Calculated properties

Calculations on the C_{As}–S_{As} center in AsGa (charge 0) with r²SCAN (remark: such values missed their lab check, which had only other elements; one k-point can split like atoms by about 0.3 eV) yield an initial-state Ga 2p binding-energy shift from the perfect crystal (mean over 2 atoms 6.4 Å from the defect's centre) of -0.13 eV.
Calculations on Si on Sb's site next to a vacancy of Sb in zinc-blende GaSb (F-43m) (charge 0) with r²SCAN (remark: such values missed their lab check, which had only other elements; one k-point can split like atoms by about 0.3 eV) yield an initial-state Ga 2p binding-energy shift from the perfect crystal (one atom 1.8 Å from the defect's centre) of 0.31 eV, an initial-state Ga 2p binding-energy shift from the perfect crystal (one atom 3.2 Å from the defect's centre, the lower in value of 2 sorts there) of -0.29 eV, an initial-state Ga 2p binding-energy shift from the perfect crystal (one atom 3.2 Å from the defect's centre, the higher in value of 2 sorts there) of 0.36 eV, an initial-state Ga 2p binding-energy shift from the perfect crystal (one atom 3.3 Å from the defect's centre) of -0.20 eV, an initial-state Sb 3d binding-energy shift from the perfect crystal (one atom 3.5 Å from the defect's centre) of -0.02 eV and an initial-state Ga 2p binding-energy shift from the perfect crystal (one atom 3.8 Å from the defect's centre) of 0.57 eV.
Calculations on the B_{Ga}–Li_{i} center in GaN (charge +1) with r²SCAN (remark: such values missed their lab check, which had only other elements) yield an initial-state Ga 2p binding-energy shift from the perfect crystal (mean over 2 atoms 2.6 Å from the defect's centre) of 0.81 eV, an initial-state Ga 2p binding-energy shift from the perfect crystal (mean over 2 atoms 2.7 Å from the defect's centre) of 0.62 eV, an initial-state Ga 2p binding-energy shift from the perfect crystal (one atom 3.6 Å from the defect's centre) of 0.51 eV, an initial-state Ga 2p binding-energy shift from the perfect crystal (one atom 3.9 Å from the defect's centre) of 0.39 eV and an initial-state Ga 2p binding-energy shift from the perfect crystal (one atom 4.0 Å from the defect's centre) of 0.38 eV.